Computed values

Q: What does DFT-PBEsol give for the band of the bend of OH bonded to two Al (mixed with the symmetric N-C stretch of CH3 bonded to N; rock of CH3 bonded to N; the higher in wavenumber of 2 such; one mode per cell) at the reacting site after the step O-H* + SiMe2(NMe2)2 → O-SiMe2(NMe2)* + HNMe2 on hydroxylated α-Al2O3(0001) (15.3 bridging OH/nm²) (A_cell = 1.4 nm²) (remark: not checked against measurements; the product may have lower forms)?
A: The I_IR per cell (E ⊥ surface) is 0.2 km/mol.